Calculated properties

At the PET-OMat-S (machine-learned potential) level, Eu6AgIn (space group P-6m2) shows a bulk modulus K of 19 GPa.
According to optB88-vdW, B2 ScCd (space group Pm-3m) has a bulk modulus K of 72 GPa.
According to DFT (PBEsol), MnSe (manganese(II) selenide) (space group Fm-3m) (remark: not the ground state) has a bulk modulus K of 56 GPa.
At the DFT (PBE) level, GaAlPBi (space group Pmm2) shows a bulk modulus K of 53 GPa.